* rock-salt TiN [Fm-3m], -1% biaxial strain in the (001) plane: GFN1-xTB (tight binding) energy relative to the unstrained cell 1.957 meV/atom, mean in-plane stress, positive in tension -4.087 GPa
* NbRu3O8 [Cmmm], -4.5% uniaxial strain along [100], other dimensions held: MACE-MPA-0 (machine-learned potential) energy relative to the unstrained cell 31.50 meV/atom, uniaxial stress, positive in tension -21.34 GPa
* orthorhombic ordered NiGe0.5Si0.5 [Pmn2_1], -3.6% axial strain along [100] at fixed cross-section: SevenNet-0 (machine-learned potential) energy relative to the unstrained cell 9.227 meV/atom, uniaxial stress, positive in tension -6.628 GPa
* monoclinic ordered Mg0.25Cd0.25Zn0.5O [Cm], (001)-plane biaxial strain: +2%, cell clamped out of plane: MACE-MPA-0 (machine-learned potential) energy relative to the unstrained cell 7.410 meV/atom, mean in-plane stress, positive in tension 4.259 GPa
* triclinic ordered MgSn0.25Ge0.25Si0.5N2 [P1], uniaxially strained by +1% along [001]: MACE-MPA-0 (machine-learned potential) energy relative to the unstrained cell 0.719 meV/atom, uniaxial stress, positive in tension 1.834 GPa
* trigonal selenium [P3_121], (0001)-plane biaxial strain: +2%, cell clamped out of plane: DFT-LDA energy relative to the unstrained cell 2.907 meV/atom, mean in-plane stress, positive in tension 1.171 GPa
* CuPt-ordered In0.5Ga0.5P, +1.5% axial strain along [0001] at fixed cross-section: GFN1-xTB (tight binding) energy relative to the unstrained cell 2.253 meV/atom, uniaxial stress, positive in tension 1.972 GPa
* trigonal Al3PAs2 [P3m1], (0001)-plane biaxial strain: +2.4%, cell clamped out of plane: DFT (r2SCAN) energy relative to the unstrained cell 15.03 meV/atom, mean in-plane stress, positive in tension 4.364 GPa
* CuCrSnS4 [Imma], +4.5% shear strain between [100] and [001]: PET-OMat-S (machine-learned potential) energy relative to the unstrained cell 5.783 meV/atom, shear stress 2.108 GPa
* tetragonal Pd5TlAs (palladium thallium arsenide) [P4/mmm], uniaxially strained by -1% along [100]: PET-OMat-S (machine-learned potential) energy relative to the unstrained cell 0.482 meV/atom, uniaxial stress, positive in tension -0.906 GPa
* GeSi3O8 [Cmmm], -0.75% uniaxial strain along [010]: PET-OMat-S (machine-learned potential) energy relative to the unstrained cell 0.726 meV/atom, uniaxial stress, positive in tension -3.680 GPa
* HfTiO4 [Pc], -1.5% uniaxial strain along [001]: PET-OMat-S (machine-learned potential) energy relative to the unstrained cell 2.295 meV/atom, uniaxial stress, positive in tension -4.509 GPa
* monoclinic Co-Cu-Al compound CoCuAl5 [Cm], uniaxially strained by +2.4% along [010]: MACE-MPA-0 (machine-learned potential) energy relative to the unstrained cell 3.049 meV/atom, uniaxial stress, positive in tension 2.656 GPa
* rhombohedral Hf2Ti2NbN5 (hafnium titanium niobium nitride) [R3m], ε_biax = +0.5% in the (0001) plane: PET-OMat-S (machine-learned potential) energy relative to the unstrained cell 0.694 meV/atom, mean in-plane stress, positive in tension 2.038 GPa
* antifluorite Na2Se [Fm-3m], +2% biaxial strain in the (110) plane, other dimensions held: PET-OMat-S (machine-learned potential) energy relative to the unstrained cell 3.994 meV/atom, mean in-plane stress, positive in tension 1.078 GPa
* C15 Laves phase BaPd2, ε_biax = +1.6% in the (001) plane: PET-MAD-S 1.6 (machine-learned potential) energy relative to the unstrained cell 1.390 meV/atom, mean in-plane stress, positive in tension 0.820 GPa
* chromium gallium carbide MAX phase [P6_3/mmc], uniaxially strained by +3% along [1-100]: MACE-MPA-0 (machine-learned potential) energy relative to the unstrained cell 7.472 meV/atom, uniaxial stress, positive in tension 6.922 GPa
* trigonal In2AlAs3 (indium aluminum arsenide) [P3m1], -3.6% axial strain along [11-20] at fixed cross-section: MACE-MPA-0 (machine-learned potential) energy relative to the unstrained cell 11.23 meV/atom, uniaxial stress, positive in tension -3.772 GPa
* trigonal zirconium diselenide [P-3m1], +2% axial strain along [1-100] at fixed cross-section: DFT-LDA energy relative to the unstrained cell 3.510 meV/atom, uniaxial stress, positive in tension 2.326 GPa
* L10 PdZn [P4/mmm], +1% uniaxial strain along [100]: MACE-MPA-0 (machine-learned potential) energy relative to the unstrained cell 0.315 meV/atom, uniaxial stress, positive in tension 0.637 GPa
* YAuO2 [P63/mmc], +3% biaxial strain in the (0001) plane, other dimensions held: DFT (PBE) energy relative to the unstrained cell 19.09 meV/atom, mean in-plane stress, positive in tension 5.925 GPa
* trigonal TaWC2 (tantalum tungsten carbide) [P3m1], -3.6% axial strain along [1-100] at fixed cross-section: DFT (r2SCAN) (remark: doubtful) energy relative to the unstrained cell 16.73 meV/atom
* monoclinic IrPd3Si4 (iridium palladium silicide) [Pm], uniaxially strained by +1.5% along [001]: MACE-MPA-0 (machine-learned potential) energy relative to the unstrained cell 1.322 meV/atom, uniaxial stress, positive in tension 1.907 GPa
* CdHgSe2 [R3m], -3% biaxial strain in the (0001) plane: PBE+D3(BJ) energy relative to the unstrained cell 13.25 meV/atom, mean in-plane stress, positive in tension -2.360 GPa